Computed values

When CaNi$_{2}$Cr$_{2}$O$_{8}$ (P1, triclinic) is calculated with r2SCAN, the magnetic moment is 0.5 μB/atom.
We ran LDA (VWN) on rutile MoO$_{2}$ (P4$_{2}$/mnm, tetragonal) and found that its magnetic moment is 0.0 μB/atom.